With DFT (r2SCAN), we obtain for amorphous Sn75Ga20Zn5 oxide (remark: a learned potential made the glass) a low-frequency dielectric constant of 14.1.
With r2SCAN with HSE06's shift, we obtain for amorphous Sn47In29Ga24 oxide (remark: a learned potential made the glass) a refractive index at 633 nm of 2.057.
With DFT (r2SCAN), we obtain for a-HfSiOxNy (Hf:Si = 64:36, O:N = 70:30) (remark: a learned potential made the glass) a low-frequency dielectric constant of 14.9.
With r2SCAN+rVV10, we obtain for a-Ga0.35Al0.27Si0.2Sn0.18O1.69 (remark: a learned potential made the glass) a mass density of 4.398 g/cm3, a modulus of elasticity of 118 GPa, a mean number of nearest neighbours around a cation of 4.71, an average bond length of 1.862 Å and a per-atom formation energy of -2.43 eV per atom.
With DFT (r2SCAN), we obtain for a-As36Se64 (remark: a learned potential made the glass) a low-frequency dielectric constant of 10.1.
Calculations on a-AlZrOxNy (Al:Zr = 63:37, O:N = 59:41) with r2SCAN with HSE06's shift (remark: a learned potential made the glass) yield a calculated Tauc gap of 3.64 eV and a refractive index at 633 nm of 2.149.
Calculations on a-Ge13Se42Te45 with r2SCAN with HSE06's shift (remark: a learned potential made the glass) yield a refractive index at 1550 nm of 3.534.
Calculations on a-Zn0.56Sn0.44O1.44 with r2SCAN+rVV10 (remark: a learned potential made the glass) yield a mass density of 6.145 g/cm3, a modulus of elasticity of 110 GPa, a mean number of nearest neighbours around a cation of 4.98, an average bond length of 2.031 Å and a per-atom formation energy of -1.67 eV per atom.
Calculations on amorphous Si72Ba28 oxide with r2SCAN+rVV10 (remark: a learned potential made the glass) yield a mass density of 3.474 g/cm3, a modulus of elasticity of 58.6 GPa, a mean number of nearest neighbours around a cation of 5.00, an average bond length of 2.137 Å and a per-atom formation energy of -3.10 eV per atom.
With DFT (r2SCAN), we obtain for a-Zr0.6La0.4O1.8 (remark: a learned potential made the glass) a low-frequency dielectric constant of 24.8.
With r2SCAN with HSE06's shift, we obtain for a-In0.7Hf0.3O1.65 (remark: a learned potential made the glass) a refractive index at 633 nm of 2.078.
With r2SCAN+rVV10, we obtain for a-Hf0.5Ti0.5O2 (remark: a learned potential made the glass) a mass density of 6.820 g/cm3, a modulus of elasticity of 127 GPa, a mean number of nearest neighbours around a cation of 6.09, an average bond length of 2.031 Å and a per-atom formation energy of -3.51 eV per atom.